Calculated properties

At the DFT (PBE) level, TiTaGe₂ in P4/mmm shows a D(E) averaged from about 0.2 eV below to about 0.2 eV above E_F of 0.810 states/eV per atom, a mean Fermi speed of 3.954 10⁵ m/s, a Drude plasma energy ħω_p averaged over directions of 6.028 eV, a basal-plane Drude plasma energy ħω_p of 6.374 eV, a Drude plasma energy ħω_p along the c axis of 5.267 eV and an orientationally averaged ρλ figure of merit of 7.838 10⁻¹⁶ Ω m². According to WC, Sc₂AlN₃ in C2/m (-4.5% [100] uniaxial strain) has a computed band-gap energy of 0.2 eV. At the MACE-MPA-0 (machine-learned potential) level, HfTa2N3 in P-3m1 shows a min. optical phonon freq. at Γ (imag. as negative) of 53.12 cm^-1. At the PBE+D3(BJ) level, PbZnI₄ in R3̄m shows an elastic constant C13 of 7.83 GPa, an elastic constant C33 of 23.01 GPa, an elastic constant C44 of 5.54 GPa and a Hill-averaged Poisson ratio of 0.351.